vdW-DF predicts that Mo3PtTe5Se3 (space group Pm, #6) (remark: doubtful: it includes the strain energy of another functional's geometry) has an energy of mixing from PtMo3Te8 and PtMo3Se8 in the Pmm2 structure of 5.931 meV/atom.